Within ωB97M-V/SMD//B3LYP-D4, the aqueous cleavage of the Ge-O bond of Ge(OH)2F-OSiH3 (a cluster model of SiGe's oxide) by water (3 further explicit waters, in pure water, associative path) (remark: this method missed its lab check; the change with temperature is unreliable) is found to have an activation free energy at 80 °C (largest rise from the reactants or any earlier minimum) of 34.5 kJ mol⁻¹, a decadic logarithm of the Eyring–Polanyi rate per bond in s⁻¹ at 80 °C in neat water of 7.8, an activation free energy at 160 °C (largest rise from the reactants or any earlier minimum) of 48.3 kJ mol⁻¹ and a decadic logarithm of the Eyring–Polanyi rate per bond in s⁻¹ at 160 °C in neat water of 7.1.
Within ωB97M-V/SMD//B3LYP-D4, NH₂O⁻-induced Si–O bond scission in Si(CH₃)(OH)₂–OSiH₃ (low-k OSG cluster model) in aqueous solution (3 further explicit waters, etchant at 1 mol/L, associative path) (remark: this method missed its lab check; the change with temperature is unreliable) is found to have an activation free energy at 80 °C (largest rise from the reactants or any earlier minimum) of 57.4 kJ mol⁻¹ and a log10 k (Eyring, per bond, k in s⁻¹, 80 °C, 1 M etchant) of 4.4.
the aqueous cleavage of the Si-N bond of Si(CH3)(OH)2-NHSiH3 (a cluster model of SiCN) by acid hydrolysis with H3O⁺ (3 further explicit waters, etchant at 1 mol/L, associative path) was studied in ωB97M-V/SMD//B3LYP-D4 (remark: this method missed its lab check; the change with temperature is unreliable; ωB97M-V's Si-N barriers are far below those from measured etch rates), where its activation free energy at 80 °C (largest rise from the reactants or any earlier minimum) equals 53.3 kJ mol⁻¹, its log10 k (Eyring, per bond, k in s⁻¹, 80 °C, 1 M etchant) equals 5.0, its activation free energy at 160 °C (largest rise from the reactants or any earlier minimum) equals 71.4 kJ mol⁻¹ and its log10 k (Eyring, per bond, k in s⁻¹, 160 °C, 1 M etchant) equals 4.3.
the aqueous oxidation of the Si-H bond of Si(SiH3)2(OH)-H (a cluster model of silicon) by peracetic acid (3 further explicit waters, etchant at 1 mol/L, multistep oxidation) was studied in ωB97M-V/SMD//B3LYP-D4 (remark: this method missed its lab check; the change with temperature is unreliable), where its activation free energy at 80 °C (largest rise from the reactants or any earlier minimum) equals 108.0 kJ mol⁻¹ and its log10 k (Eyring, per bond, k in s⁻¹, 80 °C, 1 M etchant) equals -3.1.